Formula & System & Functional & Remark & Lowest helium ion kinetic energy that can impart the threshold recoil [eV] & Lowest neon ion kinetic energy that can impart the threshold recoil [eV] & Lowest argon ion kinetic energy that can impart the threshold recoil [eV] & Lowest krypton ion kinetic energy that can impart the threshold recoil [eV] & Lowest xenon ion kinetic energy that can impart the threshold recoil [eV] & Minimum electron kinetic energy needed to reach the recoil threshold [keV] \\
\hline
α-quartz SiO2(0001) with 9.7 F per nm² & recoil ejection of O from the surface, T = 0 K, cell area A = 1.44 nm², outward recoil ⊥ surface, O bound to 2 substrate Si atoms, height −1.87 Å relative to the topmost atom & r2SCAN molecular dynamics & not checked against measurements; from the kinematics of one elastic head-on hit from behind, so not a sputtering threshold & 19.2 & 12.5 & 15.0 & 22.8 & 31.7 & 82.9 \\
fluorinated α-Al2O3(0001), with 15.3 bridging F per nm² & recoil ejection of O from the surface, T = 0 K, cell area A = 1.37 nm², outward recoil ⊥ surface, O bound to 4 substrate Al atoms, height −2.07 Å relative to the topmost atom & r2SCAN molecular dynamics & not checked against measurements; it probably has to squeeze past another atom; from the kinematics of one elastic head-on hit from behind, so not a sputtering threshold & 35.4 & 22.9 & 27.7 & 42.0 & 58.4 & 145 \\
Si(111), with one H on each top Si atom, then modified (H replaced by Br: 5.2 per nm²) & recoil ejection of Br from the surface, kick along the outward normal to the Br atom, which has 1 Br-Si bond to the surface and is outermost, 1.15 nm² cell at 0 K & r2SCAN molecular dynamics & this method missed its lab check on differences between elements' cohesive energies; from the kinematics of one elastic head-on hit from behind, so not a sputtering threshold & 25.6 & 7.22 & 5.23 & 4.65 & 4.94 & 148 \\
fluorinated ($\bar{1}$11)-oriented surface of monoclinic-phase HfO$_{2}$ with fluorine at 18.3 atoms per square nanometre & recoil ejection of F from the surface, T = 0 K, cell area A = 1.31 nm², outward recoil ⊥ surface, F bound to 2 substrate Hf atoms, height −0.78 Å relative to the topmost atom & r2SCAN molecular dynamics & not checked against measurements; from the kinematics of one elastic head-on hit from behind, so not a sputtering threshold & 14.4 & 8.27 & 9.45 & 13.7 & 18.7 & 67.1 \\
clean Al(111) & recoil ejection of Al from the surface, kick 25° from the outward normal at a random open azimuth to the Al atom, which has 9 Al-Al bonds to the surface and is outermost, 0.83 nm² cell at 0 K & r2SCAN molecular dynamics & this method missed its lab check on differences between elements' cohesive energies; from the kinematics of one elastic head-on hit from behind, so not a sputtering threshold & 11.5 & 5.26 & 5.36 & 6.99 & 9.11 & 59.9 \\
(100) surface of TiN, initially bare, with 8.4 chlorine atoms added per square nanometer & recoil ejection of Cl from the surface, PKA: outermost Cl with 1 Cl–Ti bond to the surface, direction: outward normal, cell: 0.71 nm², temperature: 0 K & r2SCAN molecular dynamics & not checked against measurements; from the kinematics of one elastic head-on hit from behind, so not a sputtering threshold & 10.0 & 3.94 & 3.66 & 4.36 & 5.45 & 55.9 \\